Computed values

Calculations on In2SSe2 (P3m1) (at 3 GPa) with r²SCAN+D4 yield a cell volume per atom of 23.3 Å3/atom.

Calculations on SrPbZr2O6 (Pmm2, no. 25) with LDA yield a cell volume per atom of 13.9 Å3/atom.